First-principles data

monoclinic KMnHP3O10 [C2/c, No. 15], (1 0 -1)-oriented surface, terminated by O (out of PO) over P (out of PO) and 2 O | r2SCAN+U | tensile surface stress averaged over directions: 1.2 N/m
tetragonal gadolinium copper silicide GdCu2Si2 [I4/mmm, No. 139], (1 0 1)-oriented surface, terminated by half a plane of Gd over Cu | r²SCAN | tensile surface stress averaged over directions: 0.8 N/m
tetragonal CuAl3P2Se2 [P-4m2, No. 115], (0 0 1)-oriented surface, terminated by half a plane of Cu over Se | r²SCAN | tensile surface stress averaged over directions: -0.1 N/m
Ca4Pt3Au [P4/mmm], (001) surface, ending in half a plane of PtAu over 2 Ca | r²SCAN | tensile surface stress averaged over directions: -0.2 N/m